DFT results

Crystal & System & Theory & Remark & Result \\
\hline
bare Cu(111) & ordered monolayer of the thiol C11H24OS (R-SH → RS* + ½ H2, R = 11-hydroxyundecyl), 5.21 molecules per nm², 2 per cell & BEEF-vdW on rev-vdW-DF2 geometries & not checked against measurements; without the metal adatoms that real thiolates bind & reaction energy per molecule (from the uncoated surface and the gas, negative if favourable) -1.42 eV \\
(111) face of bare gold & ordered monolayer of the phosphonic acid C12H27O3P (R-PO(OH)2 → RPO3H* + ½ H2, R = dodecyl), 4.58 molecules/nm², 1 per cell & optB88-vdW on rev-vdW-DF2 geometries & not checked against measurements; without the herringbone reconstruction & reaction energy per molecule (from the uncoated surface and the gas, negative if favourable) -1.91 eV \\
bare Ru(0001) & ordered monolayer of the carboxylic acid C11H5F17O2 (R-COOH → RCOO* + ½ H2, R = 1H,1H,2H,2H-perfluorodecyl), 2.65 molecules per nm², 1 per cell & BEEF-vdW on rev-vdW-DF2 geometries & not checked against measurements & reaction energy per molecule (from the uncoated surface and the gas, negative if favourable) -1.89 eV; work function of the uncoated surface 5.24 eV \\
Al$_2$O$_3$(0001) (α phase, clean surface) & ordered monolayer of the thiol C11H24OS (R-SH → RS* + H*, R = 11-hydroxyundecyl, H* on a surface anion), 5.11 molecules/nm², 1 per cell & optB88-vdW on rev-vdW-DF2 geometries & not checked against measurements & reaction energy per molecule (from the uncoated surface and the gas, negative if favourable) -2.80 eV \\